DFT results

crystal & theory & remark & result \\
\hline
cubic LuPd(100) contact to tetragonal RuIn$_3$(001) & r²SCAN+rVV10 with HSE06 band edges & this method failed a lab check: a barrier's change between two metals on one substrate & electron Schottky barrier 0.40 eV; hole Schottky barrier 0.16 eV \\
a-La$_{0.6}$Si$_{0.4}$O$_{1.7}$/4H-SiC insulator-semiconductor interface & r²SCAN with hybrid band edges & a learned potential made the glass; this method failed a lab check: barrier for electrons & conduction-edge offset (barrier for electrons) 1.641 eV \\
body-centered cubic niobium(100) contact to ferroelectric orthorhombic hafnium oxide (100) & r²SCAN+rVV10 with HSE06 band edges & this method failed a lab check: a barrier's change between two metals on one substrate & electron Schottky barrier 1.46 eV; hole Schottky barrier 4.58 eV \\
MoNi4 on Si(001) & r²SCAN with HSE06 band edges & this method failed its lab check & electron Schottky barrier 0.44 eV; hole Schottky barrier 0.68 eV \\